Simulation summary

formula & symmetry & case & functional & remark & result \\
\hline
orthorhombic Hf0.5Zr0.5O2 between TiN(111) electrodes with 5.6 more O per nm² & - & Ti atom (bonded to 3 N at 2.08 to 2.09 Å and 2 O at 2.17 to 2.29 Å; 3.5 Å from the defect's centre; in the electrode's outer plane that the polarization points towards) at F on O's site (2.0 Å into the orthorhombic Hf0.5Zr0.5O2 from the electrode's outer plane that the polarization points towards) in a stack & PBEsol ΔSCF on r2SCAN geometries & atoms' shifts narrowly missed their lab check; one small model of the interface; the oxide has a head-to-head domain wall & Ti 2p3/2 core-level binding energy referenced to E$_{F}$ and calibrated against one experimental peak 455.13 eV; ΔBE of Ti 2p (reference: mean line inside the electrode, defect absent) -0.47 eV; initial-state component of the Ti 2p binding-energy shift, referenced to the average peak position inside the electrode in the defect-free structure -0.32 eV; final-state contribution to the Ti 2p core-level shift relative to the mean line inside the electrode without the defect -0.15 eV \\
clean (100) surface of CaO & - & reaction Ca* + HCOOH(g) → Ca(HCOO)* + H* (on O) at a top Ca atom (originally bonded to 5 O), surface unit cell of 1.37 nm² & ωB97M-V//r2SCAN+rVV10 & not checked against measurements & reaction energy of the ligand's uptake -2.30 eV \\
bilayer of α-In2Se3-type Ga2S3 (fourfold side down) on α-In2Se3-type Ga2S3 (fourfold side up) in AcBbA CbBaC stacking & - & stacking notation starts at the bottom, capitals mark anions & rev-vdW-DF2 with spin-orbit coupling & not checked against measurements & VBM vs. upper vacuum level (at 0.31 of Γ→M) -6.955 eV; fraction of the VBM state localized on layer 1 from the bottom 50 %; fraction of the VBM state localized on layer 2 from the bottom 50 %; Γ-point CB edge position vs. top vacuum level -5.468 eV; fraction of the CBM state localized on layer 1 from the bottom 50 %; fraction of the CBM state localized on layer 2 from the bottom 50 % \\
SiIN(CH$_{3}$)$_{2}$(a) → N(CH$_{3}$)$_{2}$(a) + SiI(a) at the Si-terminated MoSi$_{2}$(112) surface, tetragonal polymorph & - & - & r2SCAN+rVV10//rev-vdW-DF2 & the same calculation in rev-vdW-DF2 missed its lab check & E$_{TS}$ − E$_{IS}$, with the adsorbed reactant as initial state 0.20 eV \\
α-cristobalite SiO2(101) with 4.9 single silanols per nm² & - & gain peak (mostly the O-H stretch of OH bonded to Si; the lower in wavenumber of 2 such) in the infrared difference spectrum (after less before, reacting groups only, field normal to the surface, 20 cm-1 line width) of the step O-Hf(C5H5)(NMe2)2* → O-HfH(C5H5)(NMe2)* + MeN=CH2 (earlier: HfCp(NMe2)3 binds at O-H and loses NMe2 as HNMe2), 1.6 nm² cell & r2SCAN+rVV10 & such values missed their lab check in r2SCAN+rVV10; the product may have lower forms & harmonic vibrational wavenumber ν̃ 3459 cm⁻¹ \\
dissociation of adsorbed CH$_{3}$CH into adsorbed CH$_{3}$C and H on Ru(10-15) & - & - & RPBE//rev-vdW-DF2 & - & E$_{TS}$ − E$_{IS}$, with the adsorbed reactant as initial state 0.32 eV \\
Lu2CoGa8 & P4/mmm & r2SCAN structure & PBEsol + Boltzmann transport with a constant relaxation time & the same calculation in r2SCAN missed its lab check on Hall coefficients for a constant mean free path; so anisotropic that a polycrystal's value can lie far from the mean & low-field Hall coefficient R$_{0}$ for H ∥ a at T = 295 K -1.30 ×10⁻¹⁰ m³/C; normal Hall coefficient at 295 K in a weak magnetic field parallel to c (negative for n-type conduction) -3.28 ×10⁻¹⁰ m³/C; direction-averaged ordinary low-field Hall coefficient R$_{H}$ at 295 K (negative for electrons) -1.96 ×10⁻¹⁰ m³/C \\
gas-phase oxidative addition Ru(Me-amd)2(CO) + NH3 → RuH(Me-amd)2(NH2)(CO) & - & Me-amd: N,N'-dimethylacetamidinate & PBE0-D3(BJ)//ωB97X-D3(BJ) & the same calculation in ωB97M-V missed its lab check on activation energies & singlet TS enthalpy relative to isolated reactants (T = 298 K) 86.2 kJ/mol \\
cleavage of the PtF$_{3}$–F bond in gas-phase PtF$_{4}$ & - & - & r2SCAN-D4//ωB97X-D3(BJ) & not checked against measurements & ΔE$_{diss}$(0 K) 3.56 eV \\
clean (111) facet of Cu & - & reaction SiMe3Cl → C3H8ClSi* + H* (by C-H scission; SiMe3Cl = chlorotrimethylsilane), 0.88 nm² surface unit cell & rev-vdW-DF2//r2SCAN+rVV10 & r2SCAN+rVV10 missed its lab check on barriers & activation energy from the adsorbed state 1.46 eV; transition-state energy relative to the separated reactants 1.04 eV \\
cleavage of the CHFCl–Br bond in gas-phase CHFClBr & - & - & CCSD(T)//ωB97X-D3(BJ) & not checked against measurements & ΔE$_{diss}$(0 K) 2.73 eV \\
CH$_{3}$F adsorbed on the clean RuAl(110) surface & - & molecularly adsorbed at 1.00 per nm² & r2SCAN+rVV10 & - & Bader charge on the adsorbate (net, positive for electron loss) -0.03 e; ΔΦ -0.62 eV \\
cleavage of the SiBrI$_{2}$–Cl bond in gas-phase SiClBrI$_{2}$ & - & - & B2GP-PLYP-D3(BJ)//ωB97X-D3(BJ) & not checked against measurements & ΔE$_{diss}$(0 K) 4.27 eV \\
Sn on B's site beside Cl on N's site in free-standing monolayer h-BN & - & - & r2SCAN+rVV10 & such values missed their lab check & donor level (0/1+) above E$_{v}$ 0.70 eV; vacuum-aligned ε(+1/0) -5.35 eV; acceptor ionization energy (1−/0) 3.06 eV; vacuum-aligned ε(0/-1) -2.98 eV \\
amorphous In-Zn oxide (In:Zn = 5:1) & - & In atom (bonded to 4 O at 2.07 to 2.13 Å), defect-free, quenched sample 2 & DFT-r2SCAN & such values missed their lab check, which had only other elements; a learned potential made the glass & nuclear quadrupole interaction constant C_Q(¹¹⁵In) 134 MHz; quadrupolar asymmetry 0.15 \\
amorphous InGaZnO$_{4}$ & - & O atom (neighbours Ga at 1.83 Å (which has 4 O), Zn at 2.07 Å (5 O), In at 2.25 Å (6 O)), defect-free, melt-quenched sample 5, broadened by 1 eV, energy scale aligned to the experimental peak of ZnO & r2SCAN with half a core hole & such values missed their lab check; a learned potential made the glass & O K-edge absorption onset at a cross section of 0.25 Mb 531.57 eV; absorption-weighted mean photon energy ⟨E⟩ at the O K edge from 528 to 548 eV 538.26 eV; energy of the 1st of 3 peaks in the oxygen K-edge X-ray absorption spectrum 534.0 eV; absorption peak position E$_{peak}$ at the O K edge (peak 2 of 3) 540.3 eV; energy of the 3rd of 3 peaks in the O K-edge XAS spectrum 545.9 eV \\
ordered Hf$_{0.5}$Zr$_{0.5}$O$_{2}$ & Pc, no. 7 & Al substitutional on Zr, polar orthorhombic phase, Hf and Zr in alternate (001) planes, charge 0, spin 1/2, about C1 symmetry, nucleus: Zr with 7 O at 2.04 to 2.29 Å, 3.68 Å from the atom with the most spin & DFT-HSE06 & a lower, rearranged state exists; the isotropic part lacks core polarization & axial hyperfine parameter b of ⁹¹Zr (defined by A∥ = a + 2b) 0.14 MHz \\
polar dissociation of an isolated RhH(PF$_{3}$)$_{4}$ molecule to Rh(PF$_{3}$)$_{4}$⁺ and H⁻ by electron impact & - & - & B2GP-PLYP-D3(BJ)//ωB97X-D3(BJ) & not checked against measurements & thermochemical reaction threshold ΔE(0 K) 9.65 eV \\
gaseous GaEt2 & - & - & PBE0-D3(BJ) & - & permanent electric dipole moment 0.78 D; HOMO eigenvalue -4.82 eV; calculated ε$_{LUMO}$ − ε$_{HOMO}$ 2.89 eV; ZPVE 335.5 kJ/mol; standard molar entropy at 298 K 376 J/(mol K); harmonic frequency of the strongest IR band 3033 cm⁻¹ \\
product complex of the gas-phase protolysis IrCp(CO)2 + CH3OH → Ir(CH3O)(CO)2 + CpH & - & in the singlet electronic state & PBE0-D3(BJ)//ωB97X-D3(BJ) & not checked against measurements & enthalpy change from the free reactants at 298 K 58.6 kJ/mol \\
adsorbate-free Si(001)-2×1 with one Ge atom on the nearest crystallographically similar top site not bonded to the site & - & reaction SiH2Cl2(g) → SiHCl2* + H* (dissociative adsorption) at the two atoms of one dimer (bare Si and bare Si), surface cell area 2.36 nm² & transition-state theory on rev-vdW-DF2//r2SCAN+rVV10 & r2SCAN+rVV10 missed its lab check on barriers & log₁₀ of the rate of crossing the barrier from the gas, per free site, in s⁻¹, at p = 1 Torr and T = 400 °C 2.0; log₁₀ of the rate of crossing the barrier from the gas, per free site, in s⁻¹, at p = 1 Torr and T = 600 °C 1.9; log₁₀ of the rate of crossing the barrier from the gas, per free site, in s⁻¹, at p = 1 Torr and T = 800 °C 1.8; log₁₀ of the rate of crossing the barrier from the gas, per free site, in s⁻¹, at p = 1 Torr and T = 1000 °C 1.8; log k (base 10, s⁻¹) referenced to the adsorbed state, T = 400 °C 9.6; log k (base 10, s⁻¹) referenced to the adsorbed state, T = 600 °C 10.1 \\
the reaction SiCl3OC(CH3)(CHC(CH3)(O))* → SiCl2OC(CH3)(CHC(CH3)(O))* + Cl* on Si-terminated PtSi(011) (axes b < a < c) & - & - & RPBE//rev-vdW-DF2 & - & transition-state energy referenced to the vapour-phase reactant 0.07 eV \\
4H-SiC(0001):H & - & neutral Ge atom on Si's site, surface cell area 0.98 nm² & HSE06-D3(BJ)//r2SCAN+rVV10 & r2SCAN+rVV10 missed its lab check & segregation energy from the fifth atomic layer to the top atomic layer (negative if favourable) -0.21 eV; ΔE$_{seg}$ from the 5th to the 3rd atomic layer (negative favours segregation) 0.02 eV \\
Br adsorbed on clean Al(110), coverage 6.7 nm⁻² & - & reaction Br(g) → Br(surface), surface unit cell of 0.90 nm² & r2SCAN+rVV10 & this method missed its lab check & mean energy change of the reaction on going from zero to this coverage -3.32 eV \\
rock-salt TiN & Fm-3m & r2SCAN structure & PBEsol + Boltzmann transport with a constant relaxation time & the same calculation in r2SCAN missed its lab check on Hall coefficients for a constant mean free path & low-field ordinary Hall constant at 295 K (positive if hole-like) -0.941 ×10⁻¹⁰ m³/C \\
Cl⁺ + Al + 2e⁻ channel in the electron ionization of gas-phase AlCl & - & - & ωB97M-V//ωB97X-D3(BJ) & not checked against measurements & thermochemical reaction threshold ΔE(0 K) 18.29 eV \\
Ru substituting for Ni at the Σ9 (221)[1-10] symmetric tilt grain boundary in CsCl-type NiAl & - & one solute atom per 0.74 nm² & DFT-r2SCAN & not checked against measurements; the cut leaves faces that lie above the crystal's plain ones & Rice-Wang ΔW$_{sep}$ per solute, no solute migration to a better surface site after cleavage (< 0 embrittling) 0.45 eV; solute-induced change in work of separation, without solute migration to a more stable surface site 0.10 J m-2; free-surface segregation energy ΔE$_{seg}$^FS in NiAl, relative to the solute on a substitutional bulk site, with the solute where cleavage leaves it (negative = segregation favored) 0.52 eV \\
a-In–Ga–Zn–O with cation ratio In:Ga:Zn = 3:1:2 & - & In atom (with a share of the trapped electrons; neighbours O at 2.15, 2.27, 2.29 and 2.35 Å; nearest metal Zn at 2.70 Å; 1.93 Å from the defect) at an O vacancy (charge 0; the missing O was bonded to 3 In and 1 Zn; nearest metals Zn at 1.6 Å, In at 1.9 Å, In at 2.5 Å, In at 2.9 Å and In at 3.1 Å) & HSE06 on r2SCAN geometries & such values missed their lab check, which had only other elements; a learned potential made the glass; it may ionize in a larger cell & nuclear quadrupole interaction constant C_Q(¹¹⁵In) -242 MHz; quadrupolar asymmetry 0.39 \\
amorphous ternary oxide containing indium and gallium in a mole ratio of 1 to 5 & - & O atom (bonded to 3 Ga; 2.53 Å from the defect) at an O vacancy holding two H (charge 0; as two H on metals; the missing O was bonded to 3 Ga; nearest metals Ga at 2.0 Å, Ga at 2.0 Å, Ga at 2.5 Å, Ga at 3.2 Å and Ga at 3.6 Å) & DFT-r2SCAN & such values missed their lab check; a learned potential made the glass & electric quadrupole coupling constant C_Q of the O-17 nucleus 5.37 MHz; quadrupolar asymmetry 0.38 \\
a-In–Ga–Zn–O with cation ratio In:Ga:Zn = 3:1:1 & - & O atom (bonded to 3 In and 1 Ga; 2.95 Å from the defect) at interstitial H (charge -1; as H on metal; nearest metals In at 1.8 Å, In at 2.2 Å, Ga at 2.6 Å, In at 2.8 Å and In at 3.4 Å) & DFT-r2SCAN & such values missed their lab check; a learned potential made the glass; usually not the lowest form at this charge; includes a lasting rearrangement of the glass & electric quadrupole coupling constant C_Q of the O-17 nucleus 3.31 MHz; quadrupolar asymmetry 0.40 \\
the gas-phase dissociative ionization e⁻ + MoF2Cl → MoFCl + F⁺ + 2 e⁻ & - & - & PBE0-D3(BJ)//ωB97X-D3(BJ) & not checked against measurements & thermochemical reaction threshold ΔE(0 K) 22.66 eV \\
bare Mo(110) & - & reaction Mo(PhEt)2 → Mo(PhEt)* + PhEt* (Mo(PhEt)2 = bis(ethylbenzene)molybdenum) at a full inhibitor layer of butylphosphonic acid (bound by BuPO3H2 → PC4H10O3* + ½ H2; 5.9 per nm²), less one molecule per cell,, 1.54 nm² cell, gas at 10 Pa & transition-state theory on rev-vdW-DF2//r2SCAN+rVV10 & not checked against measurements; a structure isn't fully relaxed; a surface atom is drawn up, over an unknown barrier; from a constrained structure, not a true saddle; its electronic state is in doubt; the inhibitors move aside, over an unknown barrier; the reference layer relaxed to a lower form; with estimated vibrations & common logarithm of the forward reaction rate coefficient (per second, from the adsorbed state) at 250 °C -71.4 \\